First-principles data

Formula; Symmetry; Functional; Remark; Result
AgCuF3; P21/c; r2SCAN+U; -; formation energy per atom -1.61 eV atom⁻¹
PrNiO3; Pnma; r2SCAN+U; -; "mean Bader charge on praseodymium atoms 2.23 e; mean Bader charge on nickel atoms 1.44 e; mean Bader charge on oxygen atoms -1.22 e"
KPaUO6; Imma; r2SCAN shifted to the HSE06 gap; -; "refractive index along the a axis at 589 nm 1.93; refractive index n_b at 589 nm 1.94; refractive index n_c at 589 nm 1.94"
Ba6As2NSe; P21/c; r2SCAN+rVV10; -; "occupation n_5p per Ba atom 6.0; occupied Ba 5p band center relative to the Fermi level -14.26 eV; occupation n_4s per As atom 1.8; occupied As 4s band center relative to the Fermi level -10.04 eV; occupation n_4p per As atom 4.8; occupied As 4p band center relative to the Fermi level -2.08 eV"
C16H13NO4; P-1; HSE; -; calculated bandgap 2.81 eV
Ba2LaBiO6; I4/m; r²SCAN; -; electron effective mass 0.50 m₀
Ag2P3; C2/m; r²SCAN; -; stiffness coefficient c46 2.9 GPa
K2Co3(P2O7)2·2H2O; P21/c; r2SCAN+U; -; "potassium electric field gradient (V_zz) -1.06 ×10²¹ V/m²; η_Q(K) 0.80; magnitude of C_Q(K) 1.55 MHz; highest nuclear quadrupole resonance frequency of potassium 0.855 MHz"
La3ScGa2; Ibam; r²SCAN; -; volume 28.9 A^3/atom
CsCaHfF7; Cmcm; r²SCAN; -; "occupation n_5p per Cs atom 6.0; centre of gravity of the occupied Cs 5p states with respect to the top of the valence band -4.14 eV; occupation n_5d per Hf atom 1.4; centre of gravity of the occupied Hf 5d states with respect to the top of the valence band -2.77 eV; occupation n_2p per F atom 5.7; centre of gravity of the occupied F 2p states with respect to the top of the valence band -1.66 eV"
V15Mo; Cmmm; r²SCAN; -; "occupation n_3d per V atom 4.0; occupied V 3d band center relative to the Fermi level -1.44 eV; occupation n_4d per Mo atom 5.5; occupied Mo 4d band center relative to the Fermi level -2.23 eV"
Li3Cr2PaSe6; C2/m; r²SCAN; -; formation energy per atom -1.26 eV atom⁻¹
Ru2TaSn; I4/mmm; r²SCAN; -; "stiffness coefficient c11 360 GPa; stiffness coefficient c12 189 GPa; stiffness coefficient c13 183 GPa; stiffness coefficient c33 369 GPa; stiffness coefficient c44 105 GPa; stiffness coefficient c66 161 GPa"
Zr5TiIr6; C2/m; r²SCAN; metallic, and in good metals electrons carry most of the heat; "Pugh's ratio B/G 2.81; speed of longitudinal sound waves 4.82 km/s; S-wave velocity V_S 2.37 km/s; average sound speed v_avg 2.66 km/s; T_Debye 304 K; minimum lattice thermal conductivity 0.78 W/m-K"
LiTlMnCl4; P21/m; r2SCAN+U+rVV10; -; "electron effective mass along [010] 1.3 m₀; effective mass of electrons at an angle of 5° to the normal of the (100) plane 1.8 m₀; electron m* at 5° relative to the c axis 2.8 m₀"
BaSi6; Im-3m; r²SCAN; -; "colour parameter L* 64; color coordinate a* 0.00; CIELAB yellow-blue coordinate b* -15; C* (CIELAB color) 15"